Calculated properties

Task: estimate the LDA result for orthorhombic In3 Sn5 (space group Pmmm, no. 47).
Answer: density of states within about 0.4 eV of the Fermi level 0.499 states/eV per atom

Task: estimate the r2SCAN+D3(BJ)-ATM+SOC result for Ti incorporated on the Ir sublattice (TiIr) (site 1 of 2) in orthorhombic Ir1 Nb1 (space group Pmma, no. 51) (1 in 12) (remark: doubtful: the average over energy may be far from the value at the Fermi level itself, and can even change the other way).
Answer: density of states within about 0.4 eV of the Fermi level 0.831 states/eV per atom

Q: What does HSE06 give for orthorhombic Rh5 Sr2 Zn5 (space group Pmmm, no. 47)?
A: The density of states within about 0.4 eV of the Fermi level is 0.351 states/eV per atom.

Q: What does HSE06 give for TiMo3Se8 (space group Pmm2)?
A: The density of states within about 0.4 eV of the Fermi level is 0.215 states/eV per atom.